Task: estimate the r2SCAN meta-GGA result for Ru3O4 (No. 10).
Answer: density 7.95 g/cm3, signed distance to the hull of all other phases (positive above) 71 meV atom⁻¹, cohesive energy Ec 5.27 eV per atom and electronic density of states at the Fermi level N(EF) 0.47 per eV per atom

Q: What does r2SCAN meta-GGA give for AgZrO3 (No. 14)?
A: The density is 6.60 g/cm3, the signed distance to the hull of all other phases (positive above) is 37 meV atom⁻¹, the cohesive energy Ec is 5.69 eV per atom and the electronic density of states at the Fermi level N(EF) is 0.08 per eV per atom.

Q: What does r2SCAN+rVV10 give for Zn2Sc2S5 (No. 8)?
A: The density is 3.46 g/cm3, the signed distance to the hull of all other phases (positive above) is 17 meV atom⁻¹ and the cohesive energy Ec is 4.67 eV per atom.

Q: What does r2SCAN meta-GGA give for MnPdGe2 (No. 31)?
A: The density is 8.04 g/cm3, the signed distance to the hull of all other phases (positive above) is 50 meV atom⁻¹, the cohesive energy Ec is 4.02 eV per atom and the electronic density of states at the Fermi level N(EF) is 0.38 per eV per atom.

Q: What does r2SCAN meta-GGA give for ScWCu2C (No. 166)?
A: The density is 9.46 g/cm3, the signed distance to the hull of all other phases (positive above) is 201 meV atom⁻¹, the cohesive energy Ec is 5.58 eV per atom and the electronic density of states at the Fermi level N(EF) is 0.37 per eV per atom.

Task: estimate the r2SCAN+U result for Na2FePdF7 (No. 74).
Answer: density 3.81 g/cm3

Q: What does r2SCAN meta-GGA give for Ca4P2Se (No. 63)?
A: The density is 2.62 g/cm3, the signed distance to the hull of all other phases (positive above) is 58 meV atom⁻¹ and the cohesive energy Ec is 4.08 eV per atom.

Task: estimate the r2SCAN meta-GGA result for Hf3WN6 (No. 24) (spin-paired calculation).
Answer: density 10.91 g/cm3 and cohesive energy Ec 7.03 eV per atom

Q: What does r2SCAN+rVV10 give for GeSeS (I212121)?
A: The density is 4.03 g/cm3, the signed distance to the hull of all other phases (positive above) is 4 meV atom⁻¹ and the cohesive energy Ec is 3.63 eV per atom.
Experimentally, GeSeS (α) has a density of 4 g/cm³.

Task: estimate the r2SCAN meta-GGA result for Cu4GeO4 (No. 54).
Answer: density 6.49 g/cm3, signed distance to the hull of all other phases (positive above) 64 meV atom⁻¹ and cohesive energy Ec 4.31 eV per atom

Task: estimate the r2SCAN+rVV10 result for Ge2MoO7 (P21/c).
Answer: density 5.73 g/cm3, signed distance to the hull of all other phases (positive above) 49 meV atom⁻¹ and cohesive energy Ec 5.34 eV per atom

Q: What does r2SCAN meta-GGA give for ZrFe5Ge (No. 62)?
A: The density is 7.68 g/cm3, the signed distance to the hull of all other phases (positive above) is 196 meV atom⁻¹, the cohesive energy Ec is 4.77 eV per atom and the electronic density of states at the Fermi level N(EF) is 0.54 per eV per atom.

Task: estimate the r2SCAN meta-GGA result for BaCaPd2O5 (No. 4).
Answer: density 5.80 g/cm3, signed distance to the hull of all other phases (positive above) 103 meV atom⁻¹ and cohesive energy Ec 4.64 eV per atom

Q: What does r2SCAN meta-GGA give for CaCdVO3Te (No. 1)?
A: The density is 4.92 g/cm3, the signed distance to the hull of all other phases (positive above) is 170 meV atom⁻¹ and the cohesive energy Ec is 4.81 eV per atom.

Q: What does r2SCAN+rVV10 give for SbSiTe4 (No. 12)?
A: The density is 5.52 g/cm3, the signed distance to the hull of all other phases (positive above) is 77 meV atom⁻¹, the cohesive energy Ec is 2.98 eV per atom and the electronic density of states at the Fermi level N(EF) is 0.18 per eV per atom.

Task: estimate the r2SCAN+rVV10 result for Sc2Ge2NF13 (No. 2).
Answer: density 3.55 g/cm3, signed distance to the hull of all other phases (positive above) 110 meV atom⁻¹ and cohesive energy Ec 4.94 eV per atom

Task: estimate the r2SCAN+U result for Cu3ZrO5 (P-1).
Answer: density 6.12 g/cm3 and signed distance to the hull of all other phases (positive above) 74 meV atom⁻¹

Task: estimate the r2SCAN+rVV10 result for GaSnSbSe5 (No. 12).
Answer: density 5.14 g/cm3, signed distance to the hull of all other phases (positive above) 128 meV atom⁻¹ and cohesive energy Ec 3.20 eV per atom

Task: estimate the r2SCAN meta-GGA result for Cs2EuO2 (No. 164).
Answer: density 5.07 g/cm3, signed distance to the hull of all other phases (positive above) 28 meV atom⁻¹, cohesive energy Ec 3.80 eV per atom and electronic density of states at the Fermi level N(EF) 0.93 per eV per atom

Task: estimate the r2SCAN meta-GGA result for AlSi3N5 (Cmc21).
Answer: density 3.18 g/cm3, signed distance to the hull of all other phases (positive above) 131 meV atom⁻¹ and cohesive energy Ec 5.84 eV per atom

Q: What does r2SCAN+U give for Zn2FeScO5 (P63mc)?
A: The density is 4.97 g/cm3.

Task: estimate the r2SCAN+rVV10 result for MoGe3P5 (No. 164).
Answer: density 4.34 g/cm3, signed distance to the hull of all other phases (positive above) 74 meV atom⁻¹, cohesive energy Ec 4.15 eV per atom and electronic density of states at the Fermi level N(EF) 0.03 per eV per atom

Task: estimate the r2SCAN meta-GGA result for LaYMo2N6 (No. 7).
Answer: density 6.59 g/cm3, signed distance to the hull of all other phases (positive above) 48 meV atom⁻¹ and cohesive energy Ec 5.86 eV per atom

Task: estimate the r2SCAN meta-GGA result for SrGeO2 (No. 2).
Answer: density 4.88 g/cm3, signed distance to the hull of all other phases (positive above) 82 meV atom⁻¹, cohesive energy Ec 5.16 eV per atom and electronic density of states at the Fermi level N(EF) 0.00 per eV per atom

Task: estimate the r2SCAN+rVV10 result for Cu2Sn2O5 (P1).
Answer: density 7.12 g/cm3, signed distance to the hull of all other phases (positive above) 54 meV atom⁻¹, cohesive energy Ec 4.70 eV per atom and electronic density of states at the Fermi level N(EF) 0.06 per eV per atom

Q: What does r2SCAN meta-GGA give for Al2S3 (Pnma)?
A: The density is 2.41 g/cm3, the signed distance to the hull of all other phases (positive above) is -77 meV atom⁻¹ and the cohesive energy Ec is 4.46 eV per atom.
As measured, Al2S3 (P61) has a cohesive energy of 4.59 eV per atom (heats of formation). As measured, Al2S3 (wurtzite) has a density of 2550 kg/m³.

Q: What does r2SCAN meta-GGA give for MnNi2 (No. 139)?
A: The density is 8.43 g/cm3, the signed distance to the hull of all other phases (positive above) is 110 meV atom⁻¹, the cohesive energy Ec is 4.30 eV per atom and the electronic density of states at the Fermi level N(EF) is 0.82 per eV per atom.

Task: estimate the r2SCAN meta-GGA result for Sr3Mo2Al3 (No. 63).
Answer: density 3.71 g/cm3, signed distance to the hull of all other phases (positive above) 68 meV atom⁻¹, cohesive energy Ec 3.60 eV per atom and electronic density of states at the Fermi level N(EF) 0.56 per eV per atom

Task: estimate the r2SCAN meta-GGA result for Sc4MgSi2 (No. 63).
Answer: density 2.90 g/cm3, signed distance to the hull of all other phases (positive above) 68 meV atom⁻¹, cohesive energy Ec 4.44 eV per atom and electronic density of states at the Fermi level N(EF) 0.67 per eV per atom

Task: estimate the r2SCAN+rVV10 result for AlTiSe3 (No. 12).
Answer: density 4.50 g/cm3, signed distance to the hull of all other phases (positive above) 62 meV atom⁻¹, cohesive energy Ec 4.48 eV per atom and electronic density of states at the Fermi level N(EF) 0.15 per eV per atom

Task: estimate the r2SCAN meta-GGA result for Mn2Ga6P (No. 140) (spin-paired calculation).
Answer: density 6.36 g/cm3, cohesive energy Ec 2.89 eV per atom and electronic density of states at the Fermi level N(EF) 0.451 per eV per atom

Task: estimate the r2SCAN meta-GGA result for Sr2Sc2O5 (No. 62).
Answer: density 4.27 g/cm3, signed distance to the hull of all other phases (positive above) 32 meV atom⁻¹ and cohesive energy Ec 6.34 eV per atom